Calculated properties

When SnAuCu4 (space group C2) is calculated with PET-OMAD-S (machine-learned potential), the G_VRH is 32.48 GPa, the E_VRH is 90.11 GPa, the frequency of the highest optical mode at Γ in the computed cell is 209.4 cm^-1, the formation energy referenced to the R32 phases of Au5Sn and Cu5Sn is -13.48 meV/atom, the isotropic Poisson ratio (VRH) is 0.387 and the polycrystalline longitudinal sound velocity is 3.949 km/s.
When SnSc2O2 (space group I4/mmm) is calculated with MACE-MPA-0 (machine-learned potential), the G_VRH is 31.48 GPa, the E_VRH is 81.26 GPa, the elastic stiffness constant C11 is 134.1 GPa, the elastic stiffness constant C12 is 43.65 GPa, the elastic stiffness constant C13 is 31.95 GPa and the elastic stiffness constant C33 is 105.6 GPa.
When PtTcO4 (space group P2_1/c) is calculated with SevenNet-0 (machine-learned potential), the G_VRH is 51.15 GPa, the E_VRH is 142.1 GPa, the frequency of the highest optical mode at Γ in the computed cell is 582.5 cm^-1, the isotropic Poisson ratio (VRH) is 0.389, the polycrystalline longitudinal sound velocity is 5.660 km/s and the transverse sound velocity v_t of the polycrystalline aggregate is 2.413 km/s.
When ScSb5Se6Te3 (space group Cm) is calculated with PET-OMAD-S+D3(BJ) (machine-learned potential), the G_VRH is 22.53 GPa, the E_VRH is 58.34 GPa and the isotropic Poisson ratio (VRH) is 0.294.